DFT results

At the BEEF-vdW level, YLuPdZnO₆ (R3) shows a calculated VBM–CBM gap of 1.5 eV.
According to mTASK, Na₂SrS₂ (P-3m1) (same cell size and shape as Na₂BaS₂) has a calculated VBM–CBM gap of 6.0 eV.